Crystal	Symmetry	Case	Method	Remark	ΔE_sub [eV]
MoSeTe	P-6m2	antimony on the molybdenum site (SbMo) (next to 6 Se), 1 in 8	DFT (PBE)	doubtful: it includes the strain energy of another functional's geometry	3.27
SnSi4C5	R3m	Al substituting for Si (site 4 of 4), 1 in 16	optB88-vdW	doubtful: it includes the strain energy of another functional's geometry	0.47
Al2GaB3N3P3	P-62m	silicon on the aluminum site (SiAl), 1 in 6	PET-OMat-S+D3(BJ) (machine-learned potential)	-	-0.44
HgZnSeTe	Pmm2	As substituting for Te, 1 in 8	SevenNet-0 (machine-learned potential)	-	0.58
ordered Cd0.75Hg0.25S	Amm2	gallium on the mercury site (GaHg), 1 in 4	MACE-MPA-0 (machine-learned potential)	-	-0.97
ordered W0.5Mo0.5Te2	P-6m2	indium on the molybdenum site (InMo), 1 in 4	rev-vdW-DF2	-	2.71
2H-MoS2	P63/mmc	Bi substituting for S, under +3.6% of biaxial strain in the (0001) plane, 1 in 16	PET-OMat-S+D3(BJ) (machine-learned potential)	-	1.90
Nb (columbium)	-	substitutional titanium dopant (TiNb), 1 in 32	DFT (PBE)	-	0.05
ZrTe5 (zirconium pentatelluride)	Cmcm	tungsten on the zirconium site (WZr), 1 in 6	PET-OMat-S (machine-learned potential)	doubtful: it includes the strain energy of another functional's geometry	3.70
SnGeSeTe	R3m	iodine on the tellurium site (ITe), 1 in 7	RPBE	doubtful: it includes the strain energy of another functional's geometry	0.42
stannite copper cadmium tin selenide	-	antimony on the tin site (SbSn), 1 in 4	DFT-LDA	doubtful: it includes the strain energy of another functional's geometry	1.10
Hf2ZrC3	P-3m1	P substituting for C (next to 3 Hf and 3 Zr), 1 in 12	r2SCAN meta-GGA	-	0.45
HfSiO4 (hafnium(IV) silicate)	Cmmm	gallium on the silicon site (GaSi), 1 in 4	MACE-MPA-0 (machine-learned potential)	-	2.79
WMo2C3	P-6m2	Hf substituting for W, 1 in 4	MACE-MPA-0 (machine-learned potential)	-	-0.02
Hf4C3N	Pm-3m	titanium on the hafnium site (TiHf) (next to 6 C), 1 in 16	r2SCAN meta-GGA	-	0.45
Hf2S (dihafnium sulfide)	P63/mmc	chlorine on the sulfur site (ClS), 1 in 8	optB88-vdW	doubtful: it includes the strain energy of another functional's geometry	1.70